Calculated properties

compound & symmetry & case & functional & remark & result \\
\hline
reaction AlCpI2* → AlCpI* + I* on Al/Co-terminated CoAl(110) & - & - & RPBE//rev-vdW-DF2 & a bond is so stretched that an adsorbate may be little more than its pieces; an adsorbate's ring lies on the surface, and has nearly left its metal; close to its periodic image, so may depend on the cell's size & E$_{TS}$ − E$_{IS}$, with the adsorbed reactant as initial state 0.37 eV \\
gallium(III) phosphide (GaP) & F-43m & substitutional S on the P site at the Ga core of the Lomer edge dislocation, Burgers vector 1/2⟨110⟩, line along ⟨110⟩, glide plane (001), core structure: 5/7 ring, one defect per 15.4 Å of line & HSE06 on r2SCAN geometries & not checked against measurements; the crystal between the cell's cores is strongly sheared & most stable charge state at the dislocation core with the Fermi level at mid-gap 1 e; most stable charge state in the bulk with the Fermi level at mid-gap 1 e \\
ABC-type thermal ALD process for Ti$_{5}$Si$_{3}$ on Si/Ti-terminated Ti$_{5}$Si$_{3}$(0001) (A = Ti(N(CH$_{3}$)$_{2}$)4, B = Si$_{2}$Cl$_{6}$, C = H$_{2}$) & - & doses: 10 Pa for 2 s then 100 Pa for 10 s then 100 Pa for 10 s, with 5 s purges & a mean-field microkinetic model on RPBE//rev-vdW-DF2 (worse than guessing on published processes) & this model missed its lab check; the model has no sink for the precursor's carbon, so any that stays limits growth; some by-products' volatility is assumed; no growth of Ti5Si3; that may be false, as this functional puts deposition too far uphill; not yet steady & net Si GPC at 300 °C 0.0098 atoms/nm²; net Ti GPC at 300 °C -0.015 atoms/nm²; net Si GPC at 400 °C -0.046 atoms/nm²; net Ti GPC at 400 °C -0.078 atoms/nm² \\
a-InZnO (In:Zn = 5:1) & - & O atom (bonded to 4 In; 3.21 Å from the defect) at an O vacancy holding two H (charge +2; as one H on metal and a hydroxyl; the missing O was bonded to 3 In; nearest metals In at 1.9 Å, In at 2.2 Å, In at 2.7 Å, In at 3.1 Å and In at 3.3 Å) & r2SCAN & not checked against measurements; a learned potential made the glass; without the cell's charged background, about 0.2 eV higher per unit of positive charge; with the core hole its sign may differ & initial-state O 1s core-level binding energy shift relative to the O average in the defect-free film 0.18 eV; initial-state contribution to the O 1s binding energy shift, referenced to the same atom with no defect present 0.05 eV \\
interstitial H in amorphous In-Ga-Sn oxide (In:Ga:Sn = 4:1:1) & - & 155-atom sample no. 6, Fermi level at the conduction band minimum, against ½H2 & r2SCAN & a learned potential made the glass; not checked against measurements; the trap may ionise in a larger cell; includes a lasting rearrangement of the glass & minimum E$_{form}$ over sites (q = -1, hydroxyl next to 2 trapped electrons) 0.24 eV \\
amorphous Ga-Zn oxide (Ga:Zn = 2:1) & - & O atom (neighbours Ga at 1.80 Å (which has 4 O), Ga at 1.85 Å (4 O), Zn at 2.00 Å (4 O); 3.36 Å from the defect) at an O vacancy (charge +2; the missing O was bonded to 2 Ga and 1 Zn; nearest metals Zn at 2.6 Å, Ga at 2.9 Å, Ga at 3.0 Å, Ga at 3.1 Å and Ga at 3.2 Å), 1 eV broadening, energy scale calibrated to ZnO's measured peak & LAK with a full core hole on r2SCAN geometries & such values missed their lab check; a learned potential made the glass & O K-edge absorption threshold (taken at a cross-section of 0.25 Mb) 532.50 eV; E$_{centroid}$ (O K-edge XAS, 528–548 eV) 538.89 eV; energy of the 1st of 2 peaks in the oxygen K-edge X-ray absorption spectrum 535.5 eV; E$_{peak}$ (O K-edge XAS, 2nd of 2 peaks) 539.2 eV \\
Si(100)-p(2×2) (clean, buckled dimers) & - & surface Si atom (bonded to 3 Si, and to Ta of the adsorbate; 0.2 Å below the adsorbate-free surface's top heavy atom) beside intact adsorbed Ta(NtBu)(NEt2)3, coverage 0.42 per nm² & PBEsol ΔSCF on r2SCAN+rVV10 geometries & its lab check passed, but had no case like this; at best metastable, as a reacted form is lower & binding energy E$_{b}$ of the silicon 2p3/2 level with respect to the vacuum level of the surface without adsorbates (calibrated to one measured line) 103.79 eV; binding energy offset of the silicon 2p3/2 photoemission peak from the substrate's own peak -0.55 eV \\
a 5-atom Mn cluster on Ti(0001) & - & lowest form found, unreacted with the surface & PBEsol & the same calculation in r2SCAN+rVV10 missed its lab check; a larger cell may hold a lower, longer shape; the program warned about an electronic state; the slab's magnetism may be an artefact & E$_{b}$/n relative to isolated gas-phase atoms (positive = bound) 4.01 eV \\
polar orthorhombic Hf$_{0.75}$Zr$_{0.25}$O$_{2}$ (space group 29) with a cation-site Ge fraction of 3.12% & - & stress-free, one quasi-random Hf23Zr8GeO64 cell, uniform polarization reversal with oxygen crossing the cation planes, through Pbcm & LDA & the same calculation in r2SCAN+rVV10 missed its lab check; real films switch at far lower fields & intrinsic E$_{c}$ from the steepest slope of the path (forward) 16.1 MV/cm; backward intrinsic coercive field (maximum-slope estimate from the switching path) 16.4 MV/cm \\
hafnium disulphide (HfS$_{2}$) & P-3m1 & 1T polytype, in tension along [10-10], other stresses relaxed & r2SCAN+rVV10 & - & lowest vibrational frequency of a small supercell strained 12.5% in tension (rigid translations removed, imaginary shown as negative) 0.55 THz \\
trigonal yttrium oxide fluoride & - & Pt interstitial & HSE06 & - & nearest-neighbour Pt–O distance, charge state +4 2.04 Å; nearest-neighbour Pt–O distance, charge state +2 2.05 Å; nearest-neighbour Pt–O distance, charge state 0 2.05 Å \\
the reaction Mo(OH)Cl4* + H* → MoCl4* + H2O* on Mo/Si-terminated tetragonal MoSi2(110) & - & - & rev-vdW-DF2 & this method missed its lab check; the saddle is only one stage's, and another may be higher; DFT didn't follow the whole path & reaction barrier referenced to the separately adsorbed reactants 1.13 eV \\
bare Si0.5Ge0.5(100), with buckled dimers (p(2×2)) & - & C atom (bonded to 2 C and O) of intact adsorbed acetylacetone (enol), coverage 0.82 per nm² & PBEsol ΔSCF on r2SCAN+rVV10 geometries & not checked against measurements; one random arrangement of the alloy; less sure, as electrons probably drifted into a level that the hole pulls down & ΔBE(C 1s) vs. C bound to O and 2 C in Hacac(g), with bonds of 1.31, 1.38 and 1.49 Å to heavy atoms -2.00 eV \\
the reaction CH3CH(CH3)OH* → CH3CH(CH3)O* + H* on Rh(111) precovered with 9.9 F per nm² & - & 1.01 nm² cell & harmonic transition-state theory on RPBE//rev-vdW-DF2 & any barrier to entering the layer is left out; may be too fast, as any rise to the separated fragments isn't counted & log10 of the reactive sticking coefficient at 300 °C, neglecting site blocking by the layer -15.4 \\
ferroelectric Pca2_1 HfO$_{2}$(001) film sandwiched between Ti-terminated TiN(111) electrodes under short-circuit conditions & - & 8 cation planes thick, rock-salt TiN strained to fit the film, abrupt single-domain model, polarization counted from cubic fluorite, with 1/2 O removed for each outermost cation at its top interface, polarized toward the top interface & PBEsol on r2SCAN+rVV10 geometries & not checked against measurements; electrons in the film probably pin an interface's barrier & shift in the top-electrode electron injection barrier, referenced to the stoichiometric interface -0.75 eV \\
a-InGaO (In:Ga = 3:1) & - & In atom (bonded to 6 O; 2.41 Å from the defect) at interstitial H (charge +1; as a hydroxyl; nearest metals In at 2.4 Å, In at 2.6 Å, In at 2.6 Å, In at 2.8 Å and In at 2.9 Å) & LAK on r2SCAN geometries & such values missed their lab check, which had only other elements; a learned potential made the glass & C_Q (e²qQ/h) of ¹¹⁵In -147 MHz \\
amorphous Si$_{3}$N$_{4}$ (NH$_{2}$: 4.3 nm⁻², NH: 4.3 nm⁻²) & - & Si atom (in a molecule with no bond to the surface; bonded to N and 3 C) of intact adsorbed SiMe3(NMe2), coverage 0.86 per nm² & PBEsol ΔSCF on r2SCAN+rVV10 geometries & its lab check passed, but had no case like this; one small patch, and a learned potential made the glass; the surface is metastable, as it has a lower form & binding energy E$_{b}$ of the silicon 2p3/2 level with respect to the vacuum level of the surface without adsorbates (calibrated to one measured line) 105.22 eV; binding energy offset of the silicon 2p3/2 photoemission peak from the substrate's own peak 0.11 eV \\
polar orthorhombic (Pca21) Hf0.5Zr0.5O2 with Ti on 12.5% of the cation sites & - & (001) film at 0% biaxial strain, one quasi-random Hf14Zr14Ti4O64 cell, uniform polarization reversal with the polar and spacer layers swapping roles & r2SCAN & the same calculation in r2SCAN+rVV10 missed its lab check; real films switch at far lower fields & intrinsic E$_{c}$ from the steepest slope of the path (forward) 9.7 MV/cm; backward intrinsic coercive field (maximum-slope estimate from the switching path) 8.2 MV/cm \\
F on O's site in amorphous InGaZnO4 & - & - & HSE06 & a learned potential made the glass; not checked against measurements & std. dev. of ΔE$_{r}$ among sites (O vacancy filling, reactant ½F$_{2}$, charge state +2 to +1, Fermi level at the CB minimum) 0.41 eV \\
a-SiO$_{2}$ with OH (reconstructed) + 1.4 HCl nm⁻² & - & recoil ejection of SiCl(OH) from the surface, kick along the outward normal to the group SiCl(OH) as a whole, which has 2 Si-O bonds to the surface and whose Si lies 2.65 Å below the highest atom, 1.45 nm² cell at 0 K, one trajectory after a recoil of 17.84 eV, the departing fragment being the kicked atoms with any ligands that hung on them, less any that have broken away & r2SCAN molecular dynamics & may be off, as the trajectory didn't conserve energy well; a learned potential made the glass & Δz(t = 170.2 fs) of the outgoing fragment 3.51 Å \\
dimerized Ge(100) (2×1) fully covered by OH/H pairs, one per dimer, with the OH groups in line along one side of the row & - & F atom (in C5H2F6O2; bonded to C; one of 6 alike) of reacted hexafluoroacetylacetone (enol) (turned into C5H3F6O3 (with OH from the slab, on Ge)), coverage 0.78 per nm² & r2SCAN ΔSCF on r2SCAN+rVV10 geometries & not checked against measurements; other products may be lower & F 1s chemical shift relative to F bonded to C in gas-phase Hhfac, mean over 6 alike atoms -2.03 eV; initial-state part of the F 1s shift (relative to F bonded to C in gaseous Hhfac, a mean over 6 such atoms) -0.69 eV; final-state (screening) part of the F 1s shift (relative to F bonded to C in gaseous Hhfac, a mean over 6 such atoms) -1.34 eV \\
gaseous Sn(hmds)(OH) & - & name: (bis(trimethylsilyl)amido)(hydroxo)tin & binary-encounter-Bethe (BEB) theory on Hartree-Fock orbitals with an ωB97M-V threshold & not checked against measurements & k$_{ion}$ (Maxwellian electrons, k$_{BT}$ = 2 eV) 8.1e-16 m³/s; k$_{ion}$ (Maxwellian electrons, k$_{BT}$ = 3 eV) 6.3e-15 m³/s; k$_{ion}$ (Maxwellian electrons, k$_{BT}$ = 5 eV) 4.1e-14 m³/s; k$_{ion}$ (Maxwellian electrons, k$_{BT}$ = 10 eV) 2.1e-13 m³/s \\
hafnium zirconate (HfZrO$_{4}$) & Pc & complex formed by a F-for-O substitution and a Ti-for-Hf substitution, an ordered alloy, in its lowest form at each charge & DD-r2SCAN & the supercell may bias an open shell's anisotropy; not checked against measurements & rate of change of the formation energy with equibiaxial tensile strain in (001), charge -1, Fermi level at the top of the valence band -22 meV/%; dE^f/dε under [100] uniaxial tension, charge state -1, E$_{F}$ = E$_{V}$ 19 meV/% \\
gas-phase dissociation Se(NH2)(NEt2)⁻ → Se(NH2)⁻ + NEt2 & - & - & ωB97M-V//ωB97X-D3(BJ) & not checked against measurements; the ion is at best metastable & D(0 K) 0.44 eV \\